First-principles data

[DFT-LDA] orthorhombic SnKBr₃ [Cmcm, no. 63], (100) facet, 4.3 Å thick film: ionization energy = 5.52 eV
[HSE06 hybrid DFT] tetragonal VCs₂Cl₄Br₂ [I4/mmm, no. 139], (101) facet, 11.9 Å thick film: ionization energy = 6.98 eV
[HSE06 hybrid DFT] cubic AlCoIrHf [F4̄3m, no. 216], (110) facet, 8.7 Å thick film (remark: doubtful): E_vac − E_F = 4.21 eV
[HISS] monoclinic GaPd₂Pt₃ [C2/m, no. 12]: calculated bandgap energy = 0.00 eV
[r²SCAN+SOC] tetragonal RhLaBa₂ [P4/nmm, no. 129], (101) facet, 8.0 Å thick film (remark: doubtful: it includes the strain energy of another functional's geometry): γ_surf = 0.56 J/m^2
[r²SCAN+SOC] tetragonal Ru₃Ta₂La [P4/mmm, no. 123], (110) facet, 8.9 Å thick film: density of electronic states g(E) within roughly 0.2 eV on either side of the Fermi level = 0.934 states/eV per atom
[HSE06 hybrid DFT] Ru₂YbSi₂, (100) slab, ca. 8 Å thick, outermost ruthenium exchanged for cobalt: total magnetic moment per atom = 0.24 μB per atom
[SOGGA] Cu2HfS3 [P21/m], (100) surface, 18.1 Å film (remark: doubtful: it includes the strain energy of another functional's geometry): γ_surf = 0.31 J/m^2